rhombohedral Ba2BiI (#166) was studied in PBEsol (remark: without LO-TO splitting), where its ω_max(Γ) equals 102 cm-1. Within PBEsol, trigonal Rh3NiAl6 (#156) (remark: without LO-TO splitting) is found to have an ω_max(Γ) of 383 cm-1. Within PET-OMat-S (machine-learned potential), Ba2TiS3Se (Immm) (remark: without LO-TO splitting) is found to have an ω_max(Γ) of 279 cm-1. Within LDA, HfTiN2 (I41/amd) (remark: without LO-TO splitting) is found to have an ω_max(Γ) of 584 cm-1. tetragonal Sr2CuO2ClBr (#107) was studied in PBEsol (remark: without LO-TO splitting), where its ω_max(Γ) equals 512 cm-1. Within BEEF-vdW, rhombohedral Sc2BiTe (#166) (remark: without LO-TO splitting) is found to have an ω_max(Γ) of 187 cm-1. orthorhombic AgSbS2 (silver antimony sulfide) (#62) was studied in PET-OMAD-S (machine-learned potential) (remark: without LO-TO splitting), where its ω_max(Γ) equals 330 cm-1. orthorhombic Y2FeNiGe4 (#38) was studied in MACE-MPA-0 (machine-learned potential) (remark: without LO-TO splitting), where its ω_max(Γ) equals 281 cm-1. rhombohedral Co2Cu3Al2 (#160) was studied in SevenNet-l3i5 (machine-learned potential) (remark: without LO-TO splitting), where its ω_max(Γ) equals 396 cm-1. trigonal PbGeTeO6 (#149) was studied in SevenNet-0 (machine-learned potential) (remark: without LO-TO splitting), where its ω_max(Γ) equals 650 cm-1. tetragonal AgIn4 (#139) was studied in MACE-MPA-0 (machine-learned potential) (remark: without LO-TO splitting), where its ω_max(Γ) equals 101 cm-1. Within PET-OMat-S (machine-learned potential), monoclinic Sc6Se5 (#12) (remark: without LO-TO splitting) is found to have an ω_max(Γ) of 254 cm-1. trigonal Co6PdNi (#156) was studied in SevenNet-0 (machine-learned potential) (remark: without LO-TO splitting), where its ω_max(Γ) equals 301 cm-1. Within PBEsol, hexagonal HfV6Ge6 (#191) (remark: without LO-TO splitting) is found to have an ω_max(Γ) of 358 cm-1. HfTiCu (P4/nmm) was studied in PET-MAD-S 1.6 (machine-learned potential) (remark: without LO-TO splitting), where its ω_max(Γ) equals 275 cm-1. Within PBEsol, tetragonal ordered In0.4Ga0.4Al0.2Sb (#119) (remark: without LO-TO splitting) is found to have an ω_max(Γ) of 313 cm-1.